Computed values

BiPd (Cmcm) | r2SCAN meta-GGA | mass per unit volume: 12.19 g cm⁻³ | energy above the lowest-energy combination of other phases: 47 meV per atom | E_coh per atom: 3.44 eV per atom | DOS at EF: 0.43 per eV per atom; vs observed: BiPd (sobolevskite, P63/mmc): density 11.88 g/cm³ (X-ray density)